According to PBEsol ΔSCF on r²SCAN+rVV10 geometries, a surface O atom (bonded to H and Al, and to W of the adsorbate; level with the adsorbate-free surface's top heavy atom) beside intact adsorbed WOCl4 on amorphous Al2O3 with 7.2 OH per nm² (coverage 0.90 per nm²) (remark: its lab check passed, but had no case like this; one small patch, and a learned potential made the glass; the surface is metastable, as it has a lower form; a bond of the surface opens) has an O 1s BE (vs. E_vac of the adsorbate-free surface, one-point calibration to experiment) of 537.14 eV and an O 1s binding energy shift relative to the substrate peak of 1.10 eV.

According to PBEsol ΔSCF on r²SCAN+rVV10 geometries, an O atom (bonded to Ru, and to Ti of the surface; one of 2 alike) of intact adsorbed RuO4 on TiN(111), with a full layer of O in the places of the next N, and H on one O in three (coverage 1.08 per nm²) (remark: its lab check passed, but had no case like this; an idealized termination; partly dissociated, with a bond stretched by over 18%; a bond of the surface opens) has an EB(O 1s) (EF = 0, calibrated to one experimental line) of 530.11 eV.